crystal & space group & method & result \\
\hline
triple perovskite NaBa3Ir2O9 & P6_3/mmc & r2SCAN meta-GGA & principal EFG component Vzz at the Na site 0.166 ×10²¹ V/m²; EFG asymmetry (Na) 0.00; Na NQCC (absolute value) 0.417 MHz; highest zero-field quadrupole resonance frequency of the Na nuclei 0.208 MHz \\
trigonal Cl6 Hf1 Sn1 & P-31c & r²SCAN+rVV10 & principal EFG component Vzz at the Hf site 1.17 ×10²¹ V/m²; EFG asymmetry (Hf) 0.00; Hf NQCC (absolute value) 95.3 MHz; highest zero-field quadrupole resonance frequency of the Hf nuclei 20.4 MHz; principal EFG component Vzz at the Sn site 2.55 ×10²¹ V/m²; EFG asymmetry (Sn) 0.00 \\